Computed values

Ta₂C (P3̄m1, No. 164), Sc diffusion by exchange with a vacancy, on Ta's site, paired with a vacancy of Ta by DFT-r2SCAN -> magnetic moment of Sc (at the transition state) 0 μB, relaxation volume (at the transition state) -0.6 Å³, shortest Sc-C distance (at the transition state) 2.22 Å, shortest Sc-Ta distance (at the transition state) 2.79 Å